Q: What does hybrid DFT (HSE06) give for Ga migration by the interstitial mechanism in Cu2O (Pn-3m) (cuprite, charge +1)?
A: The migration barrier (in all three dimensions) is 0.64 eV.

Q: What does r2SCAN+rVV10 with HSE06 band edges give for a $\mathrm{N_{Se}}$ center in Ga$_{2}$TeSe$_{4}$ (I4/m) (in the growth limit that most favours this defect) (remark: further charges may be stable)?
A: The formation energy with Fermi level at valence band top (charge +3) is 4.14 eV, the formation energy with Fermi level at valence band top (charge +1) is 3.23 eV, the formation energy with Fermi level at valence band top (charge 0) is 3.18 eV and the formation energy with Fermi level at valence band top (charge -1) is 3.67 eV.

Task: estimate the r2SCAN with HSE06 band edges result for S on F's site in Mg5(BO3)3F (Pnma) (remark: further charges may be stable).
Answer: unpaired electrons (charge +3) 0.00, unpaired electrons (charge +2) 1, unpaired electrons (charge +1) 0.00, unpaired electrons (charge 0) 1 and unpaired electrons (charge -1) 0.00

Q: What does DFT (r2SCAN) give for the (111) surface of CuMoO4-III (P-1) (ending in 2 O over O, from the bulk band edges)?
A: The ionization energy is 6.88 eV.

Q: What does r2SCAN with HSE06 band edges give for N vacancy in Sr2CrN3 (P-1) (site 2i at 0.4 0.84 0.91)?
A: The emission width at 300 K (hole capture at charge 0) is 0.42 eV.

Q: What does DFT (r2SCAN) give for EuPdP (P6$_{3}$/mmc)?
A: The net magnetic moment is 2.22 μB/atom.

Task: estimate the r2SCAN with HSE06 band edges result for a $\mathrm{S_{Se}}$ center in Mg$_{5}$Se$_{4}$S (Immm) (Wyckoff position 4j (0.5, 0, 0.1), chemical potential limit giving the lowest defect formation energy).
Answer: formation energy with Fermi level at valence band top (charge 0) 0.04 eV

Task: estimate the DD-RSH-CAM result for a $\mathrm{N_{O}}$ center in SrCa$_{3}$Hf$_{4}$O$_{12}$ (Pm) (Wyckoff position 2c at (0.69, 0.31, 0.66)) (remark: further charges may be stable).
Answer: transition level above valence band (0/-1) 3.30 eV and transition level below conduction band (0/-1) 4.21 eV

Q: What does r2SCAN+rVV10 give for the (100) facet of Sr$_{3}$SbP (Pnma) (2 Sr termination above Sb, from the bulk band edges)?
A: The ionization energy is 2.52 eV.

Q: What does r2SCAN with HSE06 band edges give for a $\mathrm{N_{O}}$ center in Mg$_{3}$ZnO$_{4}$ (Pm$\bar{3}$m) (Wyckoff position 3d (0.5, 0, 0), growth conditions most favorable for the defect)?
A: The formation energy with Fermi level at valence band top (charge 0) is 3.05 eV and the formation energy with Fermi level at valence band top (charge -1) is 4.65 eV.

Q: What does hybrid DFT (HSE06) give for a randomly substituted solid solution of NiW$_{x}$Mo$_{1-x}$O$_{4}$ (x = 0.375) (P2/c)?
A: The computed band gap is 3.43 eV.

Q: What does hybrid DFT (HSE06) give for a $\mathrm{Li_{Cd}}$ center in Hg$_{3}$CdS$_{4}$ (Pmn2$_{1}$)?
A: The transition level above valence band (+1/-1) is 0.35 eV and the transition level below conduction band (+1/-1) is 0.54 eV.

Task: estimate the DFT (r2SCAN) result for the (100) surface of D03 Fe3Co (Fm-3m) (ending in 2 Fe over FeCo and, on the other side, ending in FeCo over 2 Fe).
Answer: mean surface energy 2.74 J/m² and mean tensile surface stress averaged over directions 2.5 N/m

Q: What does r2SCAN+rVV10 give for In$_{2}$Se$_{5}$ (C2/m)?
A: The layer electron affinity is 4.25 eV, the layer thickness between outermost nuclei is 3.59 Å, the layer strain when freed is 0.0 %, the layer spacing in the crystal is 6.26 Å and the shortest contact between layers is 3.74 Å.

Task: estimate the hybrid DFT (HSE06) result for a $\mathrm{Mg_{Zr}}$-$\mathrm{Hf_{Zr}}$ pair in m-zirconium dioxide (remark: shallow levels aren't counted).
Answer: lowest stable charge -2 e

Task: estimate the DD-RSH-CAM result for a $\mathrm{V_{O}}$ center in La$_{3}$YO$_{6}$ (Ia$\bar{3}$) (remark: further charges may be stable).
Answer: zero phonon line (hole capture at charge +1) 3.82 eV, relaxation energy (hole capture at charge +1) 0.85 eV, mean phonon energy (hole capture at charge +1) 52 meV, lower bound on the Huang Rhys factor (hole capture at charge +1) 16.2, classical barrier to nonradiative capture (hole capture at charge +1) 2.59 eV and emission peak if radiative (hole capture at charge +1) 2.97 eV